First-principles data

1. a shorted capacitor of tetragonal (P4mm) KNbO3 (001) between Ir-ended IrAl(001) electrodes, 16 cation planes thick, ending in NbO2 below and KO above, CsCl-type IrAl strained to fit the film, abrupt single-domain model, polarized toward the top interface, reached by spontaneous reversal from the opposite polarity, at the interface that the polarization points away from: r2SCAN+rVV10 (remark: not checked against measurements; the electrode is strained by up to 6.1%) surface density of contacts between the film's O and the electrode's Ir 12.7 per nm², min. contact length (film O to electrode Ir) 2.10 angstrom, mean contact distance between the film's oxygen and the electrode's iridium atoms 2.10 angstrom, surface density of contacts between the film's Nb and the electrode's Ir 25.4 per nm², min. contact length (film Nb to electrode Ir) 2.90 angstrom, mean contact distance between the film's niobium and the electrode's iridium atoms 2.90 angstrom
2. Ni-site Bi in amorphous Ni50Ta50, mean of the per-site values: RPBE on r2SCAN geometries (remark: the same calculation in r2SCAN missed its lab check; a learned potential made the glass; some hops end in hardly any well; only 1 site gave a value; sites were chosen for an easy hop of the host's atom) vacancy-hop activation energy relative to Ni self-diffusion (migration barrier difference minus binding energy) -0.10 eV
3. monoclinic ZrO2 (space group P21/c), Nb on Zr's site next to Si on Zr's site, charge +1, C1 symmetry, local vibrational mode: the 2nd highest of 2, mainly a stretch of O-Si: DFT (r2SCAN) (remark: its lab check passed, but had no case like this) vibrational frequency in the harmonic approximation 871 1/cm, harmonic frequency with the defect's ²⁸Si replaced by ³⁰Si 863 1/cm, harmonic frequency ω with an O atom 1.65 Å away from the defect's Si labeled as ¹⁸O instead of ¹⁶O 842 1/cm
4. F-for-H exchanged 4H-SiC(000-1) (6.1 per nm²) starting from one H on every top C, reaction H(surface) + 1/2 F2(g) → F(surface) + 1/2 H2(g), A = 0.98 nm² per surface cell: rev-vdW-DF2//r2SCAN+rVV10 (remark: r2SCAN+rVV10 missed its lab check on metals; a rebuilt layer, which a real surface needn't reach; on the hexagonally stacked one of this polytype's two terraces) mean differential reaction energy over the range from zero to this coverage -2.30 eV
5. clean GaAs (110) facet, reaction PH3(g) → PH2* + H* (dissociative adsorption; PH2 goes to the Ga atom and H to the P atom) at two bonded surface atoms (bare Ga and bare P), lateral cell area of 1.35 nm²: HSE06-D3(BJ)//r2SCAN+rVV10 (remark: r2SCAN+rVV10 missed its lab check on barriers) activation energy with respect to the adsorbed reactant 1.26 eV, ETS relative to separated reactants 0.28 eV, activation energy of the reverse reaction 1.34 eV
6. O vacancy in the near-interface region of Al-doped HfO2/SiO2 on Si(001), 0.8 Å into the amorphous SiO2 from interface 2, the first interface of SiO2 with HfO2, total charge 0, reaction: Si-Si + a free H atom → Si• + H-Si, or a bridge of H: DFT (r2SCAN) (remark: one path at one site in one model; may include a change elsewhere in the stack; not checked against measurements) reverse reaction barrier 0.95 eV
7. ZnSe (F-43m) with 6.25% of the Se atoms replaced by As (1.4×10²¹ cm⁻³), neutral dopants in a periodic supercell, undoped r2SCAN lattice parameters, without SOC: TASK on r2SCAN geometries (remark: not checked against measurements; the mass is rough, as the band is strongly mixed) band velocity at the Fermi surface normalized to the undoped band's (corrected for the dopant array's band folding) 1.02
8. overall reaction Mo(C6H6)2(g) + 2 SiH3CH3(g) = MoSi2(s) + 7 C2H2(g) + 5 H2(g): RPBE//rev-vdW-DF2 (remark: this method missed its lab check, putting depositions too far uphill) electronic energy of reaction 13.88 eV, reaction free energy ΔG(T = 200 °C, pi = 1 bar for each gas) 6.49 eV, reaction free energy ΔG(T = 300 °C, pi = 1 bar for each gas) 5.17 eV, reaction free energy ΔG(T = 400 °C, pi = 1 bar for each gas) 3.83 eV
9. am-Ga2O3, O atom (neighbours Ga at 1.82 Å (which has 4 O), Ga at 1.94 Å (5 O), Ga at 1.98 Å (6 O); 2.28 Å from the defect) at an O vacancy (charge +2; the missing O was bonded to 3 Ga; nearest metals Ga at 2.1 Å, Ga at 2.1 Å, Ga at 2.2 Å, Ga at 3.1 Å and Ga at 3.1 Å), broadened by 1 eV, energy scale aligned to the experimental peak of ZnO: r2SCAN with a full core hole (remark: such values missed their lab check; a learned potential made the glass) O K-edge absorption threshold (taken at a cross-section of 0.25 Mb) 532.88 eV, E_centroid (O K-edge XAS, 528–548 eV) 538.94 eV, E_peak (O K-edge XAS, peak 1 of 3) 534.0 eV, O K-edge NEXAFS peak energy (2nd peak out of 3) 539.8 eV, O K-edge absorption peak energy (3rd of 3 peaks) 542.9 eV
10. non-crystalline Ga-Zn oxide of metal composition Ga:Zn = 1:1, O atom (of those within 4 Å) whose 1s level changes most at an O vacancy (charge +2): r2SCAN with a full core hole (remark: such values missed their lab check; a learned potential made the glass; most sites include a lasting rearrangement of the glass) 1-sigma spread of the intensity-weighted mean energy of the O K-edge absorption over 36 sites 0.17 eV, centroid of the O K-edge X-ray absorption spectrum from 528 to 548 eV, broadened by 1 eV, aligned to the experimental peak of ZnO and averaged over the 12 O sites coordinated by 2 Ga and 1 Zn 538.69 eV, centroid of the O K-edge X-ray absorption spectrum from 528 to 548 eV, broadened by 1 eV, aligned to the experimental peak of ZnO and averaged over the 3 O sites coordinated by 2 Ga and 2 Zn 538.53 eV, O K-edge XAS centroid (528–548 eV, 1 eV broadening, calibrated to the measured ZnO peak, averaged over the 5 O sites bonded to 3 Ga) 538.53 eV, centroid of the O K-edge X-ray absorption spectrum from 528 to 548 eV, broadened by 1 eV, aligned to the experimental peak of ZnO and averaged over the 5 O sites coordinated by 3 Ga and 1 Zn 538.70 eV, centroid of the O K-edge X-ray absorption spectrum from 528 to 548 eV, broadened by 1 eV, aligned to the experimental peak of ZnO and averaged over the 7 O sites coordinated by 1 Ga and 2 Zn 538.68 eV
11. orthorhombic RhSi (space group Pnma), one added atom of cadmium, on a Rh site, having kicked out the Rh atom: DFT (r2SCAN) Cd Bader charge 0.42 e, local magnetic moment on Cd 0 μ_B, relaxation volume 26.7 Å3, closest Cd-Si contact 2.55 angstrom, closest Cd-Rh contact 2.66 angstrom
12. c-Si, (Mn_i + Au_Si) complex, charge +1, spin 3/2, about C3v symmetry, nucleus: Si with 4 Si at 2.33 to 2.36 Å, 6.01 Å from the atom with the most spin, mean of 3 alike: PBEsol on HSE06 geometries (remark: may be spin-contaminated; sensitive to the k-mesh) Voronoi spin population of the atom -0.011 electrons
13. initially unpassivated InP(110) with bromine adsorbed to an areal density of 16.3 atoms/nm², removal of one surface atom as InBr3(g), A = 1.47 nm² per surface cell: HSE06//r2SCAN+rVV10 (remark: not checked against measurements; a lower structure may exist; a rebuilt layer, which a real surface needn't reach; an upper bound) energy required for removal at the least strongly held site found, any ligands being taken from the surface -0.14 eV
14. a-InGaZnO (In:Ga:Zn = 3:1:2), In atom (bonded to 6 O; 3.90 Å from the defect) at an O vacancy holding one H (charge +1; as H on metal; the missing O was bonded to 3 In and 1 Ga; nearest metals Ga at 1.9 Å, In at 2.2 Å, In at 2.3 Å, In at 2.7 Å and Zn at 3.0 Å): HSE06 on r2SCAN geometries (remark: such values missed their lab check, which had only other elements; a learned potential made the glass) ¹¹⁵In quadrupolar coupling constant C_Q -326 MHz
15. bare TiN(100), N atom (in C4H12NSi; bonded to 2 C and Si, and to Ti of the surface) of the adsorbed product of the step SiH2(NEt2)2 → SiH2(NEt2)* + NEt2*, coverage 0.86 per nm²: PBEsol ΔSCF on r2SCAN+rVV10 geometries (remark: not checked against measurements; the program warned about the relaxation's electronic state; the product may have lower forms; the hole is probably overscreened in this small cell) core-level N 1s binding-energy shift (relative to N bonded to 2 C and Si in gaseous SiH2(NEt2)2, after adding the adsorbate-free surface's work function) -0.80 eV
16. Pt(MeCp)Me3 adsorbed on bare GaAs(110), molecular adsorption, coverage 0.74 nm⁻²: r2SCAN+rVV10 (remark: this method missed its lab check; partly dissociated, with a bond stretched by over 18%) energy of adsorption, negative when adsorption is favorable -1.06 eV
17. freestanding (101)-oriented tetragonal HfO2 (P42/nmc) thin film with a thickness of 6 cation layers, indexed on a 3.6 × 3.6 × 5.2 Å cell, with 2 H2O taken up on each face, doped with 1 La for Hf and 1 interstitial H per 45 Å² cell, dopants in the middle layers: LDA on r2SCAN+rVV10 geometries (remark: not checked against measurements; sensitive to the arrangement of H; its sign can depend on which middle layer the dopants took) vacuum-level step of the doped film minus that of the undoped film (each as the originally higher-level face minus the other) 0.70 eV
18. bare AlN(10-10) surface, C atom (bonded to 3 H and N; one of 2 alike) of intact adsorbed SiH3(NMe2), surface concentration Γ = 1.08 nm⁻²: HSE06 ΔSCF on r2SCAN+rVV10 geometries (remark: its lab check passed, but had no case like this; at best metastable, as a reacted form is lower) EB(C 1s) (adsorbate-free surface E_vac = 0, calibrated to one experimental line) 290.33 eV
19. diffusion of the pair of substitutional Cl and a vacancy on Al sites along the (211) twin boundary in θ-CuAl2: DFT (r2SCAN) (remark: not checked against measurements) segregation energy of the defect from the CuAl2 lattice interior (negative = trapped at the boundary) -0.52 eV
20. pristine Co(0001), ordered monolayer of the carboxylic acid C12H22O2 (R-COOH → RCOO* + ½ H2, R = undec-10-enyl), 4.76 molecules/nm², 1 per cell: r2SCAN+rVV10 on rev-vdW-DF2 geometries (remark: not checked against measurements) average reaction energy per adsorbate (uncoated surface and gas as reference, negative = favourable) -1.93 eV, bare-substrate work function 5.12 eV
21. monoclinic ordered Sc0.125Al0.875N (space group Cm), P_i defect, ordered alloy, chemical potentials referenced to the elemental phases: r2SCAN with HSE06 band edges (remark: a lower state may be missing; not checked against measurements) formation energy with the Fermi level at midgap 5.79 eV, preferred defect charge q with the electron chemical potential at mid-gap 0.00 e
22. NbB2 (space group P6/mmm), Ge migration by the interstitial mechanism: optB86b-vdW on r2SCAN geometries (remark: not checked against measurements) true interstitial energy above the ground-state configuration on a host lattice site 3.14 eV
23. hexagonal GaN (space group P63mc), substitutional Cu on the Ga site at a pure-edge threading dislocation (b = a), Burgers vector 1/3⟨11-20⟩, line along [0001], glide plane (1-100), core structure: 5/7 ring, one defect per 10.4 Å of line: DFT (r2SCAN) (remark: this method missed its lab check in Si) E_bind to the dislocation, positive when bound, EF at 51% of Eg from the valence band maximum, q_core = 0 and q_bulk = -1 2.50 eV, defect–dislocation binding energy for q = 0, positive for attraction 2.79 eV
24. gaseous NbF5(py), name: pentafluoro(pyridine)niobium: binary-encounter-Bethe (BEB) theory on Hartree-Fock orbitals with an ωB97M-V threshold (remark: not checked against measurements) maximum total EI cross section 18.0 Å², position of the maximum in the electron ionisation cross-section 102 eV